Simulation summary

crystal, space group, theory, result
Ba₃Ca(CN₂)N₂, Pnma, HSE06, calculated Eg (direct) 2.32 eV; calculated band gap in the presence of spin-orbit coupling 2.27 eV
Cs₂NpO₂Cl₄, I4/mmm, HSE06, calculated Eg (direct) 3.68 eV